Task: estimate the DFT-HSE06 result for As3O4F [P1].
Answer: calculated band gap 4.65 eV